Computed values

## substitutional silicon on the carbon site in the vicinity of the polar-face 4H-SiC/SiO<sub>2</sub> interface, C-terminated (000-1) 4H-SiC/SiO<sub>2</sub> interface 2, site 0.4 Å from it on the 4H-SiC side, bonded to 4 Si
TASK results
remark: one site in one model; shallow levels aren't counted
stable charge state at the VBM of 4H-SiC: 1 e
stable charge state at the CBM of 4H-SiC: 0.00 e

## O vacancy near where Al<sub>2</sub>O<sub>3</sub> meets the (0001) face of 4H-SiC, 5.4 Å deep in a-Al<sub>2</sub>O<sub>3</sub> on Si-face 4H-SiC (0001), interface 1, 3 Al neighbours
HSE06 hybrid DFT results
remark: one site in one model; shallow levels aren't counted; includes a wider rearrangement of the stack; a lower structure may be missing
stable charge state at the VBM of 4H-SiC: 2 e
stable charge state at the CBM of 4H-SiC: 0.00 e